DFT results

## α-cristobalite SiO$_2$(101) surface with a single-silanol density of 4.9 nm⁻², reaction O-SiH2(NEt2)* + H2O + H2O → O-SiH2(OH)* + HNEt2 + H2O (co-reactant's ligand exchange; following O-H* + SiH2(NEt2)2 → O-SiH2(NEt2)* + HNEt2; the grafted Si is bonded to one O of the surface), in-plane supercell area 1.63 nm²
transition-state theory on ωB97M-V//r²SCAN+rVV10 with a CCSD(T) cluster correction results
remark: r2SCAN+rVV10 missed its lab check on barriers; a higher saddle may lie on the way
lg(k/s⁻¹), adsorbed state → TS, at 100 °C: -3.1
lg(k/s⁻¹), adsorbed state → TS, at 200 °C: -0.2
lg(k/s⁻¹), adsorbed state → TS, at 300 °C: 1.7
lg(k/s⁻¹), adsorbed state → TS, at 400 °C: 3.1

## non-crystalline HfO$_2$ with 6.7 surface OH groups per square nanometer, reaction MoO2Cl2 → MoO2Cl* + Cl* at a full inhibitor layer of aniline (bound by aniline + OH* → C6H6N* + H2O; 4.2 per nm²), 1.19 nm² supercell, gas pressure 10 Pa
transition-state theory on rev-vdW-DF2//r²SCAN+rVV10 results
remark: not checked against measurements; an unconfirmed saddle; one patch of a glass that a learned potential made; with estimated vibrations
base-10 logarithm of the unimolecular rate constant from the adsorbed state in s⁻¹ at 400 °C: 1.1

## low-density amorphous InGaZnO$_4$ (5.53 g/cm³), O atom (neighbours Ga at 1.82 Å (which has 4 O), Zn at 1.95 Å (4 O), Ga at 1.96 Å (3 O); 3.04 Å from the defect) at an O vacancy (charge 0; the missing O was bonded to 1 In and 2 Ga; nearest metals Ga at 1.5 Å, In at 1.7 Å, Ga at 2.5 Å, Zn at 3.3 Å and In at 3.4 Å)
HSE06 on r²SCAN geometries results
remark: such values missed their lab check; a learned potential made the glass
¹⁷O quadrupole coupling C_Q (eQV_zz/h): 4.94 MHz
η$_Q$: 0.52

## H2 adsorbed on Si-terminated C54-TiSi2(111)
optB88-vdW//rev-vdW-DF2 results
remark: the same calculation in rev-vdW-DF2 missed its lab check
binding energy to the surface (negative if bound): -0.07 eV

## amorphous hydrogenated silicon with 10 at.% hydrogen content (simulated as H$_{12}$Si$_{108}$), one Ar atom, at rest in the deepest energy well of a single cell, centered 2.19 Å from the closest atom of the undisturbed matrix, with a closest contact of 2.48 Å between Ar and H
r²SCAN+rVV10 results
remark: a learned potential made the glass
atoms-in-molecules (AIM) charge on argon: -0.05 e
largest atomic displacement u$_{max}$ (glass atoms only): 0.30 Å
strain energy stored in the glass: 0.10 eV

## hcp Ru (P63/mmc), Ta on Ru's site next to a vacancy of Ru, in the lowest form on its migration path
RPBE results
remark: a rival form or path lies close; the same calculation in PBEsol missed its lab check
defect relaxation volume: 0.0 Å^3

## gas-phase dissociative electron attachment e⁻ + SiHMe2Cl → SiMe2Cl + H⁻
PBE0-D3(BJ)//ωB97X-D3(BJ) results
remark: not checked against measurements
0 K thermochemical limit for the reaction: 3.17 eV

## reaction NiCp2* → Ni(cyclo[CCHCHCHCH])(Cp)* + H* on Ni(111)
r²SCAN+rVV10//rev-vdW-DF2 results
remark: this method puts whole depositions too far uphill
ΔE$_{rxn}$ (species adsorbed separately): -1.97 eV

## fcc Ir Σ9 (221)[1$\bar{1}$0] symmetrical tilt grain boundary containing Cl, occupying Ir lattice sites, 2.25 solutes per nm²
r²SCAN + Landauer transport results
remark: this method missed its lab check on pure metals' clean boundaries; may not be converged
added area-specific resistance vs. the undoped boundary: 0.076 fΩ m²
AR: 0.710 fΩ m²
average electron reflection coefficient: 58.2 %
Landauer conductance per unit area: 0.8194 ×10¹⁵ S/m²

## EtOH adsorbed on GaN(0001), with NH2 on three in four of the top Ga atoms and NH3 on the rest, intact molecule, surface coverage 0.95 nm^-2
r²SCAN+rVV10 results
remark: the slab has an unscreened polarization field
shortest donor-H-to-acceptor distance in O-H···N hydrogen bonds from the adsorbate: 1.82 Å
largest adsorption-induced change in O-H bond length: 0.028 Å

## a free-standing (110) film of 6 cation layers cut from tetragonal (P42/nmc) Hf0.5Zr0.5O2, indexed on a 3.6 × 3.6 × 5.2 Å cell, Hf and Zr in alternate planes, with 2 HF taken up on each face per 26 Å² cell
r²SCAN+rVV10 results
remark: not checked against measurements; it may have no barrier to the lower form; only metastable
surface stress along the 5.06 Å cell edge (tensile positive): 0.91 N/m
surface stress perpendicular to the 5.06 Å cell edge (tensile positive): 1.48 N/m
surface shear stress magnitude along the 5.06 Å cell vector: 0.00 N/m

## w-AlN with mutually compensating cation and nitrogen vacancies (4.17% and 4.17% of the respective sublattices), Al$_{46}$N$_{46}$ supercell, cell shape and volume relaxed to zero stress
r2SCAN results
a-axis lattice parameter: 3.127 Å
lattice parameter c: 4.988 Å

## Ge(100)-(2×1), with one H on each dimer atom, reaction Ge-H* + BuSH → Ge-SBu* + H2 (BuSH = butanethiol), 1.28 nm² cell
r²SCAN+rVV10 results
remark: not checked against measurements
reaction energy from the separated reactants to the adsorbed products: -0.74 eV
ΔE$_r$ for non-interacting reactants going to non-interacting products: -0.70 eV
by-product desorption energy: 0.04 eV

## In-Ga-Zn oxide (amorphous, 1:3:6 metal atomic ratio), Zn atom (bonded to 4 O; 3.43 Å from the defect) at an O vacancy holding two H (charge +2; as one H on metal and a hydroxyl; the missing O was bonded to 1 Ga and 3 Zn; nearest metals Ga at 1.7 Å, Zn at 2.0 Å, Zn at 2.1 Å, Zn at 2.4 Å and Ga at 3.3 Å)
LAK on r²SCAN geometries results
remark: such values missed their lab check; a learned potential made the glass; includes a lasting rearrangement of the glass
C_Q (e²qQ/h) of ⁶⁷Zn: 18.8 MHz

## the Σ29 (520)[001] symmetric tilt grain boundary in fcc Cu
r2SCAN results
remark: not checked against measurements
ideal work of separation: 2.78 J m⁻²

## F-doped Σ19 (116)[1$\bar{1}$0] symmetric tilt grain boundary of bcc Mo, 1.63 solutes per nm² of boundary
RPBE results
remark: the same calculation in r2SCAN missed its lab check
ΔE$_{seg}$ of the lowest-energy segregation site vs. the most stable bulk Mo site (negative = favourable): -2.90 eV